First-principles data

grain-boundary Mg in bcc Mo, S3 (112)[1-10] symmetric tilt boundary (one solute atom per 0.73 nm²) was studied in PBEsol (remark: only its sign in r2SCAN was checked against measurements), where its change in Griffith work of interfacial separation per solute atom (Rice-Wang, negative if embrittling), solute at the energetically preferred site on either fracture surface equals -1.69 eV.